According to HSE06+rVV10 on r²SCAN+rVV10 geometries, single Zn atom on S-deficient freestanding monolayer 1H-MoS₂, two neighbouring S atoms removed from the top surface (where it lands from above, in a periodic sheet of 79 atoms) has a highest occupied level relative to vacuum on the atom side of -5.87 eV and an energy of the lowest unoccupied state referenced to the atom-side vacuum level of -4.74 eV.

At the HSE06+rVV10 on r²SCAN+rVV10 geometries level, one Zn atom on substrate-free monolayer 1H-WS₂ with a W-centred vacancy complex that includes all six S neighbours, three from each face (where it lands, in a periodic sheet of 74 atoms) shows a highest occupied level relative to vacuum on the atom side of -5.99 eV and an energy of the lowest unoccupied state referenced to the atom-side vacuum level of -5.63 eV.

According to HSE06+rVV10 on r²SCAN+rVV10 geometries, one Ti atom on free-standing pristine monolayer 1H-WSe2, at 6% biaxial tension (where it lands, in a periodic sheet of 81 atoms) (remark: the spin state depends on the k-mesh) has a highest occupied level relative to vacuum on the atom side of -4.24 eV and an energy of the lowest unoccupied state referenced to the atom-side vacuum level of -3.81 eV.

According to HSE06+rVV10 on r²SCAN+rVV10 geometries, single Cu atom on freestanding h-BN monolayer with a 21.8° tilt grain boundary of pentagon-heptagon (5-7) pairs containing B-B bonds (where it lands from above, in a periodic sheet of 96 atoms) (remark: the cell has a second, opposite boundary) has a highest occupied level relative to vacuum on the atom side of -4.42 eV and an energy of the lowest unoccupied state referenced to the atom-side vacuum level of -2.96 eV.

At the r²SCAN+rVV10 level, lone Ir atom on a substrate-free h-BN monolayer with a four-atom hole left by taking out one B and its three nearest neighbours (where it lands, in a periodic sheet of 68 atoms) shows a highest occupied level relative to vacuum on the atom side of -5.19 eV and an energy of the lowest unoccupied state referenced to the atom-side vacuum level of -4.18 eV.

At the HSE06+rVV10 on r²SCAN+rVV10 geometries level, single Hf adatom on a free-standing pristine 1T-PtS₂ monolayer (where it lands, in a periodic sheet of 48 atoms) shows a highest occupied level relative to vacuum on the atom side of -5.62 eV and an energy of the lowest unoccupied state referenced to the atom-side vacuum level of -4.42 eV.

At the r²SCAN+rVV10 level, single Ni atom on Te-deficient freestanding monolayer 1H-MoTe₂, one Te atom removed from the top surface (where it lands from above, in a periodic sheet of 62 atoms) shows a highest occupied level relative to vacuum on the atom side of -5.01 eV and an energy of the lowest unoccupied state referenced to the atom-side vacuum level of -4.17 eV.

According to r²SCAN+rVV10, one Pb atom on free-standing monolayer 1H-WSe2 with two Se vacancies, one in each face and as close as they can be (where it lands, in a periodic sheet of 79 atoms) has a highest occupied level relative to vacuum on the atom side of -4.73 eV and an energy of the lowest unoccupied state referenced to the atom-side vacuum level of -4.09 eV.

At the HSE06+rVV10 on r²SCAN+rVV10 geometries level, one In atom on a free-standing octahedral (1T) PtS₂ monolayer missing one S atom from its upper face (where it lands from above, in a periodic sheet of 47 atoms) shows a highest occupied level relative to vacuum on the atom side of -5.86 eV and an energy of the lowest unoccupied state referenced to the atom-side vacuum level of -4.77 eV.

According to r²SCAN+rVV10, one Ca atom on free-standing monolayer 1H-WS2 with two S vacancies, one in each face and as close as they can be (where it lands, in a periodic sheet of 79 atoms) has a highest occupied level relative to vacuum on the atom side of -4.41 eV and an energy of the lowest unoccupied state referenced to the atom-side vacuum level of -3.57 eV.

At the r²SCAN+rVV10 level, K single atom + V_Te(top) + V_Te(bottom), same column, in free-standing 1H-MoTe₂ monolayer (where it lands, in a periodic sheet of 61 atoms) shows a highest occupied level relative to vacuum on the atom side of -4.09 eV and an energy of the lowest unoccupied state referenced to the atom-side vacuum level of -3.49 eV.

According to HSE06+rVV10 on r²SCAN+rVV10 geometries, free-standing h-BN monolayer with one B vacancy and one Li adatom, at 6% biaxial tensile strain (where it lands, in a periodic sheet of 71 atoms) has a highest occupied level relative to vacuum on the atom side of -6.17 eV and an energy of the lowest unoccupied state referenced to the atom-side vacuum level of -4.71 eV.